First-principles data

Within HSE06 on r²SCAN+rVV10 geometries, polar o-ZrO₂ co-doped on the cation sublattice with Zn (3.12%) and Mo (3.12%) (σ = 0, Zr₃₀ZnMoO₆₄ SQS (one configuration), homogeneous P reversal through P4_2/nmc) is found to have a calculated bandgap (at the transition state) of 3.50 eV. beryllium and silicon co-doped zinc blende AlN, 25 at.% Be and 25 at.% Si on the cation sublattice (0 GPa, Al₂₄Be₁₂Si₁₂N₄₈ quasirandom supercell, single configuration) was studied in HSE06 on r²SCAN+rVV10 geometries (remark: this method missed its lab check), where its calculated bandgap (counting any defect levels) equals 3.79 eV. Within r2SCAN meta-GGA, antipolar Pbca-ZrO₂ with 6.25% of the host cations replaced by indium and 1.56% of the oxygen sites left vacant to compensate (in-plane lattice fixed to the polar phase's (001) plane at -2% biaxial strain, most stable orientation of this phase, one Zr₃₀In₂O₆₃ special quasirandom structure) (remark: not checked against measurements) is found to have a calculated bandgap (counting any defect levels) of 3.90 eV. Within HSE06 on r²SCAN+rVV10 geometries, monoclinic P21/c ZrO₂ co-doped with Sr (6.25%) and Mo (6.25%) on the cation sublattice (0 GPa, Zr₂₈Sr₂Mo₂O₆₄ quasirandom supercell, single configuration) (remark: not checked against measurements) is found to have a calculated bandgap (counting any defect levels) of 3.14 eV. a 6-layer stack of BN in Ab Ca Ab Bc Ca Ab stacking (stacking order: bottom → top, anions: uppercase) was studied in r²SCAN+rVV10 (remark: not checked against measurements), where its calculated bandgap equals 4.58 eV. Within r²SCAN+rVV10, a bilayer of GaSe-type GaInS2 (S-Ga-In-S from the bottom) on ZrS2 in AbC BccB stacking (sites lettered from the bottom, anions in capitals, strained to a common lattice) (remark: not checked against measurements) is found to have a calculated bandgap of 1.11 eV. Zn/W co-doped rocksalt GaN with 25% Zn and 8.33% W on the cation sites (0 GPa, Ga₃₂Zn₁₂W₄N₄₈ quasirandom supercell, single configuration) was studied in HSE06 on r²SCAN+rVV10 geometries (remark: this method missed its lab check), where its calculated bandgap (counting any defect levels) equals 2.05 eV. Within r²SCAN+rVV10, zinc blende AlN with B on 4.17% of the cation sites and Gd on 4.17% of the cation sites (stress-free, one quasi-random Al44B2Gd2N48 cell) (remark: the same calculation in HSE06 missed its lab check; 4f levels left out) is found to have a calculated bandgap (counting any defect levels) of 3.46 eV. Within r2SCAN meta-GGA, AlN, layered hexagonal, buckling suppressed by constraint, cation-site dopants Ca (8.33%) and Zr (8.33%) (film constrained in plane to the (0001) net of the wurtzite phase, equibiaxial strain +1%, alloy modeled by one Al₄₀Ca₄Zr₄N₄₈ SQS) (remark: the same calculation in HSE06 missed its lab check) is found to have a calculated bandgap (counting any defect levels) of 1.92 eV. the tetragonal (P42/nmc) phase of Hf₀.₂₅Zr₀.₇₅O₂ doped with Ga on 6.25% of cation sites, with 1.56% of the O sites vacant for charge compensation (0 GPa, Zr₂₃Hf₇Ga₂O₆₃ quasirandom supercell, single configuration) was studied in HSE06 on r²SCAN+rVV10 geometries (remark: not checked against measurements), where its calculated bandgap (counting any defect levels) equals 5.57 eV. Within HSE06 on r²SCAN+rVV10 geometries, polar orthorhombic (Pca21) HfO2 with uncompensated vacancies on 1.56% of the O sites ((001) film at 0% biaxial strain, Hf32O63 cell, lowest unconstrained path found for polarization reversal in 32 formula units) is found to have a calculated bandgap (at the transition state) of 2.94 eV. TiO₂ (anatase, 16 f.u.) with Er on 1 of the Ti sites and 1 H in interstitial positions (most stable configuration found, stress-free, Pm symmetry) was studied in r²SCAN+rVV10 (remark: not checked against measurements; 4f levels left out), where its calculated bandgap equals 2.57 eV. Within r²SCAN+rVV10, halite-structured Al₀.₆₇Sc₀.₃₃N with a cation-site Hf occupancy of 4.17% and an anion-site C occupancy of 4.17% (0 GPa, Al₃₀Sc₁₆Hf₂C₂N₄₆ quasirandom supercell, single configuration) (remark: the same calculation in HSE06 missed its lab check) is found to have a calculated bandgap (counting any defect levels) of 1.32 eV. the tetragonal (P42/nmc) phase of HfO₂ doped with Gd on 6.25% of cation sites, with 1.56% of the O sites vacant for charge compensation (in-plane lattice fixed to the polar phase's (001) plane at 0% biaxial strain, most stable orientation of this phase, one Hf₃₀Gd₂O₆₃ special quasirandom structure) was studied in HSE06 on r²SCAN+rVV10 geometries (remark: not checked against measurements; the tetragonal cell is distorted, and is tetragonal only on average; 4f levels left out), where its calculated bandgap (counting any defect levels) equals 5.90 eV. perovskite (SrTiO₃)_8 containing 2 Sr-site Ba and 2 Ti-site Zr (single special quasi-random cell, stress-free bulk, Cc) was studied in DFT (PBEsol) (remark: not checked against measurements), where its calculated bandgap equals 2.41 eV. Within HSE06 on r²SCAN+rVV10 geometries, hexagonal Al₀.₇₅Sc₀.₂₅N (layered, basal planes fixed flat) with site occupancies of 8.33% Be (cation) and 8.33% O (anion) (0 GPa, Al₃₂Sc₁₂Be₄N₄₄O₄ quasirandom supercell, single configuration) (remark: this method missed its lab check) is found to have a calculated bandgap (counting any defect levels) of 3.20 eV. Within HSE06 on r²SCAN+rVV10 geometries, an SnS-type monolayer of SiGeTe₂ (Si and Te above, Ge and Te below) (after relaxation of an initially polar structure) (remark: not checked against measurements; another form is lower than the polar one) is found to have a calculated bandgap of 0.90 eV. GaN, layered hexagonal, buckling suppressed by constraint, cation-site dopants Ca (16.7%) and Hf (16.7%) (film constrained in plane to the (0001) net of the wurtzite phase, equibiaxial strain +2%, alloy modeled by one Ga₃₂Ca₈Hf₈N₄₈ SQS) was studied in HSE06 on r²SCAN+rVV10 geometries (remark: this method missed its lab check), where its calculated bandgap (counting any defect levels) equals 2.47 eV. Within HSE06 on r²SCAN+rVV10 geometries, a Janus WSSe homobilayer with atomic sequence Se-W-S-S-W-Se and stacking sequence AbA BcB from bottom to top (anion sites in capitals, lowest plane first, at a biaxial strain of -4%) (remark: not checked against measurements) is found to have a calculated bandgap of 1.97 eV. antipolar orthorhombic (Pbca) HfO2 with Li on 6.25% of the cation sites and compensating vacancies on 4.69% of the O sites (stress-free, one quasi-random Hf30Li2O61 cell) was studied in DFT-LDA (remark: not checked against measurements), where its calculated bandgap (counting any defect levels) equals 3.93 eV. Mg/Mo co-doped rocksalt AlN with 37.5% Mg and 12.5% Mo on the cation sites (0 GPa, Al₂₄Mg₁₈Mo₆N₄₈ quasirandom supercell, single configuration) was studied in HSE06 on r²SCAN+rVV10 geometries (remark: this method missed its lab check), where its calculated bandgap (counting any defect levels) equals 1.43 eV. a perovskite SrTiO₃/SrZrO₃ (110) superlattice (layer thicknesses of 1 and 3 cation planes, stress-free P21 structure) was studied in DFT-LDA (remark: not checked against measurements), where its calculated bandgap equals 3.17 eV. polar orthorhombic (Pca21) ZrO2 with N on 3.12% of the anion sites and H on 3.12% of the anion sites (stress-free, Zr32O60N2H2 cell) was studied in r²SCAN+rVV10 (remark: not checked against measurements), where its calculated bandgap (counting any defect levels) equals 3.89 eV. wurtzite AlN alloyed with Mg and Si at 16.7% and 16.7% of the cation sites, respectively (film orientation (0001), biaxial strain -3%, one Al₃₂Mg₈Si₈N₄₈ SQS, switching path: uniform, via layered hexagonal) was studied in HSE06 on r²SCAN+rVV10 geometries, where its calculated bandgap (at the transition state) equals 4.09 eV. Within HSE06 on r²SCAN+rVV10 geometries, a bilayer of HfSSe (Se-Hf-S from the bottom) on HfSe₂ in AbC AcB stacking (site order bottom to top, uppercase = anion, coherently strained layers) (remark: not checked against measurements) is found to have a calculated bandgap of 1.14 eV. Within DFT (PBEsol), monoclinic (P21/c) Hf0.5Zr0.5O2 with Ba on 6.25% of the cation sites and compensating vacancies on 3.12% of the O sites (clamped to the polar phase's (111) plane at 0% biaxial strain, in its own lowest orientation, one quasi-random Hf15Zr15Ba2O62 cell) (remark: not checked against measurements) is found to have a calculated bandgap (counting any defect levels) of 3.66 eV. Within DFT (PBEsol), antipolar orthorhombic (Pbca) HfO2 with Sc on 6.25% of the cation sites and compensating vacancies on 1.56% of the O sites (clamped to the polar phase's (001) plane at 0% biaxial strain, in its own lowest orientation, one quasi-random Hf30Sc2O63 cell) (remark: not checked against measurements) is found to have a calculated bandgap (counting any defect levels) of 3.58 eV. Within r²SCAN+rVV10, Cr-doped wurtzite GaN with Cr on 25% of cation sites (stress-free, one Ga₃₆Cr₁₂N₄₈ SQS, most favourable unconstrained ferroelectric reversal path identified in a cell of 48 f.u.) (remark: a structure has almost no gap, so the k-mesh may be too coarse; an electronic state is unsure) is found to have a calculated bandgap (at the transition state) of 0.00 eV. Within HSE06 on r²SCAN+rVV10 geometries, polar o-HfO₂ co-doped on the cation sublattice with Al (6.25%) and W (3.12%) (0 GPa, Hf₂₉Al₂WO₆₄ quasirandom supercell, single configuration) (remark: not checked against measurements) is found to have a calculated bandgap (counting any defect levels) of 4.01 eV. Within r²SCAN+rVV10, a stack of two α-In₂Se₃-type In₂S₃ quintuple layers in the AbBcA BaCcB configuration with their tetrahedrally coordinated sides at the outer surfaces (anion sites in capitals, lowest plane first, at a biaxial strain of -2%) (remark: not checked against measurements; a layer's own planes slip at some shifts, so it may keep its form only by symmetry) is found to have a calculated bandgap of 1.54 eV. Cd-doped wurtzite ZnO with Cd on 25% of cation sites ((0001) film, -3% biaxial strain, one Zn₃₆Cd₁₂O₄₈ SQS, lowest-barrier unconstrained switching path found, 48 f.u.) was studied in HSE06 on r²SCAN+rVV10 geometries, where its calculated bandgap (at the transition state) equals 1.92 eV. polar Pca2₁ Hf₀.₅Zr₀.₅O₂ containing Ga on 12.5% of cation sites together with compensating O-site vacancies on 3.12% of O sites (in-plane lattice fixed to the polar phase's (111) plane at -2% biaxial strain, most stable orientation of this phase, one Hf₁₄Zr₁₄Ga₄O₆₂ special quasirandom structure) was studied in HSE06 on r²SCAN+rVV10 geometries (remark: not checked against measurements; the best-oriented polar phase is strongly distorted), where its calculated bandgap (counting any defect levels) equals 5.49 eV.